Calculated properties

At the DFT-r2SCAN level, tetragonal SrPdGeSi$_2$ (#107) shows a CIE 1976 lightness of 74, a CIELAB a* of 1, a b* of -4 and a C* (CIELAB color) of 4.
At the DFT-r2SCAN level, Sc3Rh2IrSn3 (P-62m) shows a CIE 1976 lightness of 77, a CIELAB a* of -2, a b* of 5 and a C* (CIELAB color) of 5.
According to DFT-r2SCAN, orthorhombic NbVCr (#74) has a CIE 1976 lightness of 84, a CIELAB a* of -2, a b* of 2 and a C* (CIELAB color) of 2.
According to DFT-r2SCAN, tetragonal MgPt$_6$Sb (#123) has a CIE 1976 lightness of 82, a CIELAB a* of -3, a b* of 0.00 and a C* (CIELAB color) of 3.
At the DFT-r2SCAN level, tetragonal TiFeRhPt (#119) shows a CIE 1976 lightness of 82, a CIELAB a* of -1, a b* of 4 and a C* (CIELAB color) of 4.
At the DFT-r2SCAN level, orthorhombic ZrSnGe (#63) shows a CIE 1976 lightness of 80, a CIELAB a* of -2, a b* of 2 and a C* (CIELAB color) of 3.
According to DFT-r2SCAN, Ca3Mg5Ag (P-62m) has a CIE 1976 lightness of 90, a CIELAB a* of -3, a b* of 3 and a C* (CIELAB color) of 4.
At the DFT-r2SCAN level, orthorhombic PdCu$_5$Zn$_6$ (#65) shows a CIE 1976 lightness of 91, a CIELAB a* of 5, a b* of 34 and a C* (CIELAB color) of 34.
According to DFT-r2SCAN, orthorhombic Au$_2$In$_2$Sn (#63) has a CIE 1976 lightness of 88, a CIELAB a* of 0.00, a b* of -1 and a C* (CIELAB color) of 1.
According to DFT-r2SCAN, SrLaAu2Ge2 (Imm2) has a CIE 1976 lightness of 73, a CIELAB a* of 2, a b* of 10 and a C* (CIELAB color) of 11.
At the r2SCAN+rVV10 level, rhombohedral La$_8$As$_3$PS$_4$ (#166) shows a CIE 1976 lightness of 55, a CIELAB a* of -9, a b* of -8 and a C* (CIELAB color) of 12.
According to DFT-r2SCAN, tetragonal YCu$_4$As$_2$ (#136) has a CIE 1976 lightness of 76, a CIELAB a* of -3, a b* of -1 and a C* (CIELAB color) of 3.
According to DFT-r2SCAN, tetragonal VCrMn$_2$ (#123) has a CIE 1976 lightness of 74, a CIELAB a* of 0.00, a b* of 5 and a C* (CIELAB color) of 5.
According to r2SCAN+rVV10, PdV2Se2S4 (C2/m) has a CIE 1976 lightness of 70, a CIELAB a* of 1, a b* of 0.00 and a C* (CIELAB color) of 1.
At the DFT-r2SCAN level, orthorhombic Mg$_6$Au$_5$Ge (#65) shows a CIE 1976 lightness of 94, a CIELAB a* of 0.00, a b* of 0.00 and a C* (CIELAB color) of 0.00.
According to DFT-r2SCAN, hexagonal Ni$_2$Nb$_9$S$_6$ (#189) has a CIE 1976 lightness of 76, a CIELAB a* of -1, a b* of 4 and a C* (CIELAB color) of 4.
At the DFT-r2SCAN level, tetragonal YIr$_2$Al$_9$ (#141) shows a CIE 1976 lightness of 81, a CIELAB a* of -1, a b* of 2 and a C* (CIELAB color) of 3.
According to r2SCAN+rVV10, Ba2PtBi3 (Fmmm) has a CIE 1976 lightness of 73, a CIELAB a* of -4, a b* of 2 and a C* (CIELAB color) of 4.
At the r2SCAN+rVV10 level, monoclinic Y$_4$NBr$_3$Cl$_2$ (#12) shows a CIE 1976 lightness of 65, a CIELAB a* of -4, a b* of -1 and a C* (CIELAB color) of 4.
At the DFT-r2SCAN level, orthorhombic Bi$_3$ScO$_7$ (#20) shows a CIE 1976 lightness of 52, a CIELAB a* of -3, a b* of 9 and a C* (CIELAB color) of 10.
At the DFT-r2SCAN level, LaCuAl11 (C2/m) shows a CIE 1976 lightness of 92, a CIELAB a* of 0.00, a b* of 2 and a C* (CIELAB color) of 2.
At the DFT-r2SCAN level, tetragonal LaY$_2$Sc$_2$ (#127) shows a CIE 1976 lightness of 82, a CIELAB a* of -2, a b* of 1 and a C* (CIELAB color) of 2.
According to r2SCAN+rVV10, monoclinic Ca$_5$YSe$_6$ (#12) has a CIE 1976 lightness of 42, a CIELAB a* of -2, a b* of -9 and a C* (CIELAB color) of 9.
According to DFT-r2SCAN, Pd6CuGa (P4/mmm) has a CIE 1976 lightness of 85, a CIELAB a* of 0.00, a b* of 7 and a C* (CIELAB color) of 7.
According to DFT-r2SCAN, CaBi2NbO8 (Cmmm) has a CIE 1976 lightness of 51, a CIELAB a* of -3, a b* of -6 and a C* (CIELAB color) of 6.
At the DFT-r2SCAN level, Ir2HfSn (P63/mmc) shows a CIE 1976 lightness of 74, a CIELAB a* of -2, a b* of -3 and a C* (CIELAB color) of 3.
According to DFT-r2SCAN, hexagonal WCrIr$_6$ (#187) has a CIE 1976 lightness of 82, a CIELAB a* of -1, a b* of -2 and a C* (CIELAB color) of 2.
According to DFT-r2SCAN, monoclinic Y$_2$Pd$_2$Al (#15) has a CIE 1976 lightness of 81, a CIELAB a* of -1, a b* of 15 and a C* (CIELAB color) of 15.
At the DFT-r2SCAN level, orthorhombic RbAu$_3$Ga$_2$ (#62) shows a CIE 1976 lightness of 80, a CIELAB a* of 0.00, a b* of 2 and a C* (CIELAB color) of 2.
According to DFT-r2SCAN, tetragonal YRuAl$_5$ (#123) has a CIE 1976 lightness of 76, a CIELAB a* of 2, a b* of 3 and a C* (CIELAB color) of 3.
At the DFT-r2SCAN level, monoclinic Er$_4$Ni$_2$InGe$_4$ (#12) shows a CIE 1976 lightness of 76, a CIELAB a* of -1, a b* of 3 and a C* (CIELAB color) of 3.
At the DFT-r2SCAN level, monoclinic Y$_6$SnP$_3$S$_2$ (#12) shows a CIE 1976 lightness of 59, a CIELAB a* of 2, a b* of -7 and a C* (CIELAB color) of 7.